DFT results

Compound; Space group; System; Method; Remark; Result; experiment
Ba4Ta2O9; P63/m, No. 176; wavelength: 589; hybrid DFT (HSE06); -; "refractive index n at 589 nm from the HSE06 band structure 1.90; birefringence at 589 nm from the HSE06 band structure 0.066"; -
LaZrPd6; P4/mmm, No. 123; -; r²SCAN, from the Fermi surface; -; mean plasma energy ħω_p 3.77 eV; -
Sc11Mg9Rh4; Cmmm; -; DFT (r2SCAN); the magnetic order is undecided; magnetization M 0.04 μB/atom; -
Y3CoO6; R-3, No. 148; (11-23) surface, spin-unpolarized; DFT (r2SCAN); may be polar; surface energy per unit area 1.43 J/m²; -
Sr2FePdO6; C2/m; -; r²SCAN+U; -; magnetization M 0.00 μB/atom; -
Ba2ThTiO6; P4/mmm, No. 123; -; DFT (r2SCAN); -; calculated energy gap 2.79 eV; -
ScPtCu2; Pmmn, No. 59; -; DFT (r2SCAN); -; atomic volume 14.6 Å3/atom; -
SiN2; Pa-3; -; hybrid DFT (HSE06); -; calculated Eg (direct) 7.32 eV; -
Hf2Zr2C3O; R-3m, No. 166; (0001) surface; DFT (r2SCAN); -; work function Φ 4.11 eV; -
Ni2ZrGe; Pnma, No. 62; -; DFT (r2SCAN); -; magnetization M 0.00 μB/atom; -
rock salt quicklime; -; -; r²SCAN0; -; "electronic dielectric constant 3.21; frequency of the softest optical mode at the Brillouin-zone center 296 cm⁻¹; highest Γ-point phonon frequency including LO–TO splitting 587 cm⁻¹"; electronic permittivity 3.28 (square of refractive index)
Ti4NbIn3; I4/mmm, No. 139; -; phonons alone in r²SCAN, at 300 K; -; "electron mean free path λ at room temperature (r2SCAN, with any SOC correction) 5.6 nm; phonon-limited electrical resistivity at room temperature 57.12 μΩ cm"; -
potassium fluorotitanate; P-3m1, No. 164; -; hybrid DFT (HSE06); -; "calculated Eg (direct) 7.26 eV; D_calc 2.93 g/cc; energy relative to the most stable decomposition products 11 meV atom⁻¹"; density 3.012 g/cm³ (trigonal)
CdZnSn2As4; I-4, No. 82; (1 0 3) surface; r²SCAN+rVV10; -; surface energy per unit area 0.80 J/m²; -
AgAlSeS; I212121, No. 24; -; r²SCAN+rVV10; -; magnetization M 0.00 μB/atom; -
ScInS3; I41/amd; -; hybrid DFT (HSE06); -; "calculated Eg (direct) 2.45 eV; calculated SOC-corrected band gap 2.43 eV; D_calc 3.63 g/cc; energy relative to the most stable decomposition products 23 meV atom⁻¹"; -